Na4Br2IClF4 (Amm2)
functional: HSE06
remark: doubtful: it includes the strain energy of another functional's geometry
formation energy from the elements: -1.8 eV/atom

orthorhombic HRhS<sub>2</sub> (Pmn2<sub>1</sub>)
functional: PET-OMAD-S+D3(BJ) (machine-learned potential)
formation energy from the elements: -0.5 eV/atom

trigonal NaLiZrF<sub>6</sub> (sodium lithium zirconium fluoride) (P312)
functional: MS-PBEl
formation energy from the elements: -3.3 eV/atom

orthorhombic Ti-Pd compound Ti<sub>5</sub>Pd (Cmmm)
functional: r2SCAN
formation energy from the elements: -0.2 eV/atom

rhombohedral Sr-Cu compound SrCu (R-3m)
functional: PBEsol+D3(BJ)
formation energy from the elements: 0.0 eV/atom

cubic rubidium hexafluorotantalate (Fm-3m)
functional: PET-MAD-S 1.6+D3(BJ) (machine-learned potential)
formation energy from the elements: -3.5 eV/atom

tetragonal RbNa<sub>2</sub>CuO<sub>2</sub> (rubidium sodium copper oxide) (I4/mmm)
functional: GAM
remark: doubtful: it relaxed to a cell whose proportions differ from the given one's by over 8%
formation energy from the elements: -0.9 eV/atom

trigonal Al<sub>2</sub>TaC<sub>3</sub> (aluminum tantalum carbide) (P-3m1)
functional: LDA
formation energy from the elements: 0.1 eV/atom

monoclinic AgCuGa<sub>2</sub>Se<sub>2</sub>Te<sub>2</sub> (C2)
functional: MS2
remark: doubtful: it includes the strain energy of another functional's geometry
formation energy from the elements: -0.3 eV/atom

monoclinic Cs<sub>2</sub>Li<sub>2</sub>Cd<sub>2</sub>Te<sub>3</sub>Se (C2)
functional: PET-OMAD-S (machine-learned potential)
formation energy from the elements: -0.9 eV/atom

Ag3AsO4 (P-43n)
functional: TPSS
formation energy from the elements: -0.6 eV/atom
experimental value: formation enthalpy = -634.3 kJ/mol (298 K)

PbHgZn2S4 (R3m)
functional: MACE-MPA-0 (machine-learned potential)
formation energy from the elements: -0.5 eV/atom

tetragonal Nb-Mo-Cu compound NbMo<sub>2</sub>Cu (P4/mmm)
functional: MACE-MPA-0 (machine-learned potential)
formation energy from the elements: 0.1 eV/atom

BaSr2CaSe4 (P2/m)
functional: LDA
remark: doubtful: it includes the strain energy of another functional's geometry
formation energy from the elements: -2.0 eV/atom

rhombohedral FeAsF<sub>6</sub> (R-3)
functional: LDA
remark: not the ground state; doubtful: it includes the strain energy of another functional's geometry
formation energy from the elements: -2.2 eV/atom

tetragonal SrSiAs<sub>2</sub> (I-42d)
functional: PET-MAD-S 1.6+D3(BJ) (machine-learned potential)
formation energy from the elements: -0.8 eV/atom

monoclinic Zn<sub>2</sub>ZrO<sub>4</sub> (zinc zirconium oxide) (C2/m)
functional: PBEsol
formation energy from the elements: -2.3 eV/atom

cubic Ca-Zn-Ag-Ga compound CaZnAgGa (F-43m)
functional: LDA
formation energy from the elements: -0.2 eV/atom

monoclinic Ag<sub>3</sub>BiSe<sub>4</sub> (silver bismuth selenide) (C2/m)
functional: OFR2
formation energy from the elements: -0.2 eV/atom

tetragonal lead metatantalate (P4/mmm)
functional: HSE06
formation energy from the elements: -2.6 eV/atom

tetragonal Na<sub>2</sub>SrAsF (P4/mmm)
functional: HSE06
formation energy from the elements: -1.7 eV/atom

cubic Ti-Ag-Ga compound Ti<sub>2</sub>AgGa (Fm-3m)
functional: rMS-RPBEl
formation energy from the elements: -0.2 eV/atom

Na2Cu2ZrTe4 (C2/m)
functional: PBEsol
formation energy from the elements: -0.6 eV/atom

trigonal Cu-In compound Cu<sub>2</sub>In<sub>3</sub> (P-3m1)
functional: LDA
formation energy from the elements: 0.1 eV/atom